DFT results

4H-SiC, Cr_{Si}, 4H polytype, charge -2, spin 2, on the quasi-cubic site of Si, about C3v symmetry, nucleus: Cr with 4 C at 2.05 to 2.07 Å, part of the defect and with the most spin; HSE06; net spin on the atom (in its Voronoi cell) 3.396 electrons; net s spin on the atom (in its PAW sphere) 0.032 electrons; net p spin on the atom (in its PAW sphere) 0.068 electrons; net d spin on the atom (in its PAW sphere) 3.158 electrons
diamond cubic Si (Fd3̄m), Ge_{Si}-Siᵢ, charge +1, spin 1/2, about Cs symmetry, nucleus: Si with 4 Si at 2.35 to 2.38 Å, 3.06 Å from the atom with the most spin, mean of 2 alike; PBEsol on HSE06 geometries (remark: this charge is never the stable one); net spin on the atom (in its Voronoi cell) 0.022 electrons